Calculated properties

Calculations on a regular Ge-Ge bond near the nitrided GeO2/Ge(001) interface (1.1 Å into the Ge from interface 2, at a site bonded to 3 Ge + 1 N) with HSE06 hybrid DFT (remark: one site in one model; a metastable level; its rebonding leaves an atom further out short of a bond; this method missed its lab check) yield a thermodynamic charge-state transition energy (+2/+1) from the top of the germanium valence band of 0.11 eV, a (+2/+1) charge transition level below the CBM of Ge of 0.56 eV, a (+2/+1) charge transition level above the VBM of amorphous GeO2 of 3.45 eV and a thermodynamic transition level (+2/+1), energy below the conduction band minimum of amorphous GeO2 of 1.73 eV.